DFT results

According to transition-state theory on optB88-vdW//r²SCAN+rVV10, the reaction N-H* + HfCp(NMe2)3 → N-Hf(C5H5)(NMe2)2* + HNMe2 (HfCp(NMe2)3 = (cyclopentadienyl)tris(dimethylamido)hafnium) at a full inhibitor layer of acetylacetone (enol) (bound by Hacac + NH2* → C5H7O2* + NH3; 3.4 per nm²) on a-Si3N4 with an areal density of 4.3 per nm² for NH2 and 4.3 per nm² for NH (1.16 nm² cell, gas at 10 Pa) (remark: not checked against measurements; from a constrained structure, not a true saddle; its edge-sharing tetrahedra may be unusually reactive; one patch of a glass that a learned potential made; the final products' energy is unknown; the slab has a lower form; with estimated vibrations) has a log10 of the net rate per site in s⁻¹, ignoring competing reactions (150 °C) of -87.8, a log10 of the net rate per site in s⁻¹, ignoring competing reactions (250 °C) of -71.9 and a log10 of the net rate per site in s⁻¹, ignoring competing reactions (350 °C) of -61.0.

At the transition-state theory on rev-vdW-DF2//r²SCAN+rVV10 level, the reaction O-[C3H9Si]* + MoO2Cl2 → O-MoOCl2(O[C3H9Si])* at a full inhibitor layer of (dimethylamino)trimethylsilane (bound by SiMe3(NMe2) + H* → SiC3H9* + C2H7N; 3.4 per nm²) on non-crystalline TiO2 with 4.1 surface OH groups per square nanometer (1.46 nm² cell, gas at 10 Pa) (remark: not checked against measurements; one patch of a glass that a learned potential made; the product can fall back, so it assumes a further step that takes 1 s; with estimated vibrations) shows a log10 of the net rate per site in s⁻¹, ignoring competing reactions (250 °C) of -10.8, a log10 of the net rate per site in s⁻¹, ignoring competing reactions (400 °C) of -11.3 and a log10 of the net rate per site in s⁻¹, ignoring competing reactions (550 °C) of -11.8.

At the transition-state theory on r²SCAN+rVV10 level, the reaction Ru(tmm)(CO)3 → Ru(tmm)(CO)2* + CO (Ru(tmm)(CO)3 = tricarbonyl(trimethylenemethane)ruthenium) at a full inhibitor layer of 1,2,4-triazole (bound by triazole + OH* → C2H2N3* + H2O; 3.4 per nm²), less one molecule per cell, on non-crystalline SiO2 with 4.1 surface OH groups per square nanometer (1.45 nm² cell, gas at 10 Pa) (remark: not checked against measurements; one patch of a glass that a learned potential made; the slab has a lower form; with estimated vibrations) shows a log10 of the net rate per site in s⁻¹, ignoring competing reactions (150 °C) of -18.1, a log10 of the net rate per site in s⁻¹, ignoring competing reactions (250 °C) of -15.0 and a log10 of the net rate per site in s⁻¹, ignoring competing reactions (350 °C) of -12.8.

According to transition-state theory on optB88-vdW//r²SCAN+rVV10, the reaction MoCl5 → MoCl4* + Cl* at a full inhibitor layer of acetone (bound by acetone → C3H5O* + ½ H2; 4.6 per nm²) on bare Mo(110) surface (1.54 nm² cell, gas at 10 Pa) (remark: not checked against measurements; each molecule is taken to wait as the bound ion; from a constrained structure, not a true saddle; the adsorbed precursor is ionized, so this holds only at about one per cell; the inhibitors move aside, over an unknown barrier; the product can fall back, so it assumes a further step that takes 1 s; with estimated vibrations) has a log10 of the net rate per site in s⁻¹, ignoring competing reactions (250 °C) of -1.6, a log10 of the net rate per site in s⁻¹, ignoring competing reactions (400 °C) of -2.8 and a log10 of the net rate per site in s⁻¹, ignoring competing reactions (550 °C) of -4.9.

At the transition-state theory on ωB97M-V//r²SCAN+rVV10 level, the reaction C5H13O3Si* + H* → C5H14O3Si at a full inhibitor layer of trimethoxy(propyl)silane (bound by Si(nPr)(OMe)3 + H* → SiC5H13O2* + CH4O; 1.6 per nm²) on non-crystalline Ta2O5 with 4.7 surface OH groups per square nanometer (1.27 nm² cell) (remark: r2SCAN+rVV10 missed its lab check on layers' densities and losses; a higher saddle may lie on the way; one patch of a glass that a learned potential made; other bonds change too; the loss may only thin the layer; the slab has a lower form) shows a log10 of the net rate per site in s⁻¹, ignoring competing reactions (150 °C) of -7.8, a log10 of the net rate per site in s⁻¹, ignoring competing reactions (250 °C) of -2.3, a log10 of the net rate per site in s⁻¹, ignoring competing reactions (350 °C) of 0.9 and a log10 of the net rate per site in s⁻¹, ignoring competing reactions (450 °C) of 2.5.

At the transition-state theory on r²SCAN+rVV10 level, the reaction [C5H4N]* + HfCp(NMe2)3 → NMe2* + [C5H4N]Hf(C5H5)(NMe2)2* (HfCp(NMe2)3 = (cyclopentadienyl)tris(dimethylamido)hafnium) at a full inhibitor layer of pyridine (bound by pyridine → C5H4N* + ½ H2; 4.7 per nm²), less one molecule per cell, on bare W(110) surface (1.48 nm² cell, gas at 10 Pa) (remark: not checked against measurements; a structure isn't fully relaxed; from a constrained structure, not a true saddle; the final products' energy is unknown; with estimated vibrations) shows a log10 of the net rate per site in s⁻¹, ignoring competing reactions (150 °C) of -22.4, a log10 of the net rate per site in s⁻¹, ignoring competing reactions (250 °C) of -19.5 and a log10 of the net rate per site in s⁻¹, ignoring competing reactions (350 °C) of -17.5.

According to transition-state theory on optB88-vdW//r²SCAN+rVV10, the reaction Hf(NMe2)4 → C8H23HfN4* + H* (by C-H scission; Hf(NMe2)4 = tetrakis(dimethylamido)hafnium) at a full inhibitor layer of benzotriazole (bound by benzotriazole → C6H4N3* + ½ H2; 4.7 per nm²), less one molecule per cell, on bare Cu(111) surface (1.48 nm² cell, gas at 10 Pa) (remark: not checked against measurements; assumes that the H is carried off; the inhibitors move aside, over an unknown barrier; with estimated vibrations) has a log10 of the net rate per site in s⁻¹, ignoring competing reactions (150 °C) of -13.7, a log10 of the net rate per site in s⁻¹, ignoring competing reactions (250 °C) of -12.2 and a log10 of the net rate per site in s⁻¹, ignoring competing reactions (350 °C) of -11.0.

According to transition-state theory on rev-vdW-DF2//r²SCAN+rVV10, the reaction AcOH → C2H3O2* + H* (by C-H scission; AcOH = acetic acid) on bare Ru(0001) surface (1.01 nm² cell, gas at 10 Pa) (remark: this method missed its lab check on sticking probabilities; assumes that the H is carried off) has a log10 of the net rate per site in s⁻¹, ignoring competing reactions (150 °C) of 4.3, a log10 of the net rate per site in s⁻¹, ignoring competing reactions (250 °C) of 3.5, a log10 of the net rate per site in s⁻¹, ignoring competing reactions (350 °C) of 2.8 and a log10 of the net rate per site in s⁻¹, ignoring competing reactions (450 °C) of 2.3.

At the transition-state theory on ωB97M-V//r²SCAN+rVV10 level, the reaction [C6H13S]* + Mo(CO)6 → [C6H13S]Mo(CO)5* + CO at a full inhibitor layer of hexanethiol (bound by HexSH + OH* → C6H13S* + H2O; 4.5 per nm²), less one molecule per cell, on amorphous Al2O3 with 7.2 OH per nm² (1.11 nm² cell, gas at 10 Pa) (remark: not checked against measurements; one patch of a glass that a learned potential made; the slab has a lower form; with estimated vibrations) shows a log10 of the net rate per site in s⁻¹, ignoring competing reactions (150 °C) of -21.3, a log10 of the net rate per site in s⁻¹, ignoring competing reactions (250 °C) of -17.3 and a log10 of the net rate per site in s⁻¹, ignoring competing reactions (350 °C) of -14.6.

At the transition-state theory on rev-vdW-DF2//r²SCAN+rVV10 level, the reaction Mo(MeCp)(CO)2(NO) → Mo(MeCp)(CO)(NO)* + CO* (Mo(MeCp)(CO)2(NO) = dicarbonyl(methylcyclopentadienyl)(nitrosyl)molybdenum) on bare TiN(100) slab (1.16 nm² cell, gas at 10 Pa) (remark: this method missed its lab check on sticking probabilities; the product can fall back, so it assumes a further step that takes 1 s; with estimated vibrations) shows a log10 of the net rate per site in s⁻¹, ignoring competing reactions (150 °C) of -7.6, a log10 of the net rate per site in s⁻¹, ignoring competing reactions (250 °C) of -6.1, a log10 of the net rate per site in s⁻¹, ignoring competing reactions (350 °C) of -5.1 and a log10 of the net rate per site in s⁻¹, ignoring competing reactions (450 °C) of -5.3.

At the transition-state theory on r²SCAN+rVV10 level, the reaction Hf(NMe2)4 → HfC8H24N4(H)* (in which the surface's O-H bond parts, with what it took from the surface in brackets; Hf(NMe2)4 = tetrakis(dimethylamido)hafnium) at a full inhibitor layer of CF3COOH (bound by CF3COOH + OH* → C2O2F3* + H2O; 4.2 per nm²), less one molecule per cell, on non-crystalline HfO2 with 6.7 surface OH groups per square nanometer (1.19 nm² cell, gas at 10 Pa) (remark: not checked against measurements; from a constrained structure, not a true saddle; one patch of a glass that a learned potential made; the product can fall back, so it assumes a further step that takes 1 s; with estimated vibrations) shows a log10 of the net rate per site in s⁻¹, ignoring competing reactions (150 °C) of -7.1, a log10 of the net rate per site in s⁻¹, ignoring competing reactions (250 °C) of -9.7 and a log10 of the net rate per site in s⁻¹, ignoring competing reactions (350 °C) of -11.5.

At the transition-state theory on rev-vdW-DF2//r²SCAN+rVV10 level, the reaction [C4H10O3P]H* + HfCl4 → [C4H10O3P]HfCl3* + HCl at a full inhibitor layer of butylphosphonic acid (bound by BuPO3H2 + OH* → PC4H10O3* + H2O; 4.5 per nm²), less one molecule per cell, on hydroxylated m-ZrO2(-111) with 4.5 bridging OH/nm² (1.33 nm² cell, gas at 10 Pa) (remark: not checked against measurements; a chelated product may be lower; an unconfirmed saddle; the reference layer relaxed to a lower form; with estimated vibrations) shows a log10 of the net rate per site in s⁻¹, ignoring competing reactions (150 °C) of -1.9, a log10 of the net rate per site in s⁻¹, ignoring competing reactions (250 °C) of -1.6 and a log10 of the net rate per site in s⁻¹, ignoring competing reactions (350 °C) of -1.4.

At the transition-state theory on HSE06-D3(BJ)//r²SCAN+rVV10 level, the reaction Ru(EtCp)2 → C14H17Ru* + H* (by C-H scission, and then H2O leaves to the gas; Ru(EtCp)2 = bis(ethylcyclopentadienyl)ruthenium) at a full inhibitor layer of aniline (bound by aniline + OH* → C6H6N* + H2O; 4.2 per nm²), less one molecule per cell, on Cu2O(100) with 5.6 bridging OH per 100 Å² (model for the native oxide on copper) (1.43 nm² cell, gas at 10 Pa) (remark: not checked against measurements; an unconfirmed saddle; with estimated vibrations) shows a log10 of the net rate per site in s⁻¹, ignoring competing reactions (150 °C) of -14.4, a log10 of the net rate per site in s⁻¹, ignoring competing reactions (250 °C) of -11.2 and a log10 of the net rate per site in s⁻¹, ignoring competing reactions (350 °C) of -8.9.

At the transition-state theory on rev-vdW-DF2//r²SCAN+rVV10 level, the reaction N-H* + SiH3Cl → N-SiH3* + HCl on a-Si2N2O with mixed termination (1.7 NH2 + 3.4 OH + 3.4 NH per nm²) (1.18 nm² cell, gas at 10 Pa) (remark: this method missed its lab check on sticking probabilities; its edge-sharing tetrahedra may be unusually reactive; one patch of a glass that a learned potential made; the adsorbed by-product has given its proton to another atom; the saddle may be that of another motion; the slab has a lower form) shows a log10 of the net rate per site in s⁻¹, ignoring competing reactions (150 °C) of -4.3, a log10 of the net rate per site in s⁻¹, ignoring competing reactions (250 °C) of -3.6, a log10 of the net rate per site in s⁻¹, ignoring competing reactions (350 °C) of -3.0 and a log10 of the net rate per site in s⁻¹, ignoring competing reactions (450 °C) of -2.6.

At the transition-state theory on r²SCAN+rVV10 level, the reaction H2 → H* + H* on bare RuO2(110) slab (1.18 nm² cell, gas at 10 Pa) (remark: this method missed its lab check on barriers; r2SCAN+rVV10's magnetism here may be an artefact; the product can fall back, so it assumes a further step that takes 1 s) shows a log10 of the net rate per site in s⁻¹, ignoring competing reactions (150 °C) of 0.8, a log10 of the net rate per site in s⁻¹, ignoring competing reactions (250 °C) of -1.3, a log10 of the net rate per site in s⁻¹, ignoring competing reactions (350 °C) of -2.8 and a log10 of the net rate per site in s⁻¹, ignoring competing reactions (450 °C) of -3.8.

At the transition-state theory on rev-vdW-DF2//r²SCAN+rVV10 level, the reaction O-H* + Hf(MeCp)2Me(OMe) → O-Hf(MeCp)2Me* + MeOH (Hf(MeCp)2Me(OMe) = methoxo(methyl)bis(methylcyclopentadienyl)hafnium) on a-WO3 surface (4.1 OH nm⁻²) representing the native oxide of tungsten (1.46 nm² cell, gas at 10 Pa) (remark: this method missed its lab check on sticking probabilities; an upper limit; no saddle was found; one patch of a glass that a learned potential made) shows a log10 of the net rate per site in s⁻¹, ignoring competing reactions (150 °C) of 4.1, a log10 of the net rate per site in s⁻¹, ignoring competing reactions (250 °C) of 4.1, a log10 of the net rate per site in s⁻¹, ignoring competing reactions (350 °C) of 4.0 and a log10 of the net rate per site in s⁻¹, ignoring competing reactions (450 °C) of 3.9.

According to transition-state theory on HSE06-D3(BJ)//r²SCAN+rVV10, the reaction Cl* + MoO2Cl2 → MoO2Cl3* (bound by one of its O in the place of that Cl) on Si(100)-(2×1), with one Cl on each dimer atom (1.18 nm² cell, gas at 10 Pa) (remark: r2SCAN+rVV10 missed its lab check on sticking probabilities; the product can fall back, so it assumes a further step that takes 1 s; with estimated vibrations) has a log10 of the net rate per site in s⁻¹, ignoring competing reactions (150 °C) of -9.9, a log10 of the net rate per site in s⁻¹, ignoring competing reactions (250 °C) of -10.7, a log10 of the net rate per site in s⁻¹, ignoring competing reactions (350 °C) of -11.2 and a log10 of the net rate per site in s⁻¹, ignoring competing reactions (450 °C) of -11.6.